Computed values

Formula, Symmetry, Case, Functional, Average relative linewidth ⟨Γ/ω⟩ at room temperature from the r2SCAN phonon Boltzmann equation [%]
K4MgP14, P-1, temperature: 300, Boltzmann equation in r²SCAN, 8.11